## Cu$_{8}$O$_{2}$SSe (F$\bar{4}$3m)
DFT-PBE results
electron band mass: 0.53 m₀

## Cd$_{2}$Hg$_{2}$S$_{5}$Zn (100) surface (Imm2), film 4.1 angstroms in thickness
DFT-PBEsol results
CBM depth below vacuum: 4.02 eV

## Cd$_{2}$S$_{3}$Se$_{2}$Zn$_{3}$ (11$\bar{2}$0) surface (R3m), film 7.9 angstroms in thickness
DFT (LDA) results
VBM depth below vacuum: 6.15 eV

## Ge$_{3}$SiSn$_{2}$ (P3m1)
MACE-MPA-0 (machine-learned potential) results
average volume per atom: 26.4 Å³/atom

## IrRu (11$\bar{2}$0) surface (R$\bar{3}$m), film 8.1 angstroms in thickness
PET-OMAD-S (machine-learned potential) results
γ$_{surf}$: 3.22 J m⁻²

## cubic Cl$_{3}$CsPb (Pm$\bar{3}$m)
DFT-PBE results
ΔE$_{f}$: -1.57 eV atom⁻¹

## Ni3Fe, (111) film, about 8 Å thick, with Co for the outermost Ni
DFT-r2SCAN results
total magnetic moment per atom: 1.67 μ_B/atom

## HfReSi (P-62m)
optB88-vdW results
mean density of states in a window of roughly ±0.2 eV centred on E$_{F}$: 0.258 states/eV per atom

## CIn$_{2}$Te (R3m), point defect P$_{C}$, 1 in every 7 substituted
DFT-PBE results
substitution energy: -2.64 eV

## CePdBi (F-43m), (110) surface, 4.9 Å film
DFT-PBE results
mean NN distance: 2.747 angstrom
slab thickness d between the centres of the outermost atoms: 2.651 angstrom
minimum atomic pair distance r$_{min}$: 2.665 angstrom

## rock-salt SSr, point defect Cl$_{S}$, 1 in every 16 substituted
PBEsol+D3(BJ) results
remark: doubtful
cell spin magnetic moment: 0.180 Bohr magnetons
highest spin magnetic moment among all atomic sites: 0.004 Bohr magnetons

## Bi$_{2}$GeTe$_{4}$, nanosheet, in-plane strain ε$_{xx}$ = ε$_{yy}$ = +1%
DFT-PBEsol results
remark: doubtful
VBM depth below vacuum: 5.27 eV

## RbLaRu2O6 (P4/mmm), neutral O vacancy (site 1 of 3), 30-atom cell
DFT-PBE results
remark: doubtful
cell spin magnetic moment: 1.949 Bohr magnetons
highest spin magnetic moment among all atomic sites: 1.111 Bohr magnetons

## Al$_{2}$Bi$_{3}$Ga (Imm2)
DFT-PBEsol results
average volume per atom: 31.9 Å³/atom

## MgIn (Amm2)
PBE+D3 results
mean density of states in a window of roughly ±0.4 eV centred on E$_{F}$: 0.423 states/eV per atom

## CdMgSe$_{2}$ (110) surface (I$\bar{4}$2d), film 6.4 angstroms in thickness
DFT-PBEsol results
mean NN distance: 2.540 angstrom
slab thickness d between the centres of the outermost atoms: 4.649 angstrom
minimum atomic pair distance r$_{min}$: 2.507 angstrom